Ta solute at the Σ13(431)[$\bar{1}$11] symmetric tilt grain boundary of fcc Cu, substituting for Cu, 1.02 solute atoms per nm² by PBEsol + Landauer transport (remark: the same calculation in r2SCAN missed its lab check on pure metals' clean boundaries; may not be converged) => RA_doped − RA_clean 0.189 fΩ m², RA product 0.330 fΩ m², R̄ 27.7 %, specific Landauer conductance (per unit area) 0.8377 ×10¹⁵ S/m²
Cu at the Σ3 (112)[1$\bar{1}$0] twin (coherent, symmetric tilt) in bcc W, substituting for W, 2.71 solute atoms per nm² by PBEsol+SOC + Landauer transport (remark: the same calculation in r2SCAN missed its lab check on pure metals' clean boundaries; may not be converged) => RA_doped − RA_clean 0.24 fΩ m², RA product 1.43 fΩ m², R̄ 52.8 %, specific Landauer conductance (per unit area) 0.3687 ×10¹⁵ S/m²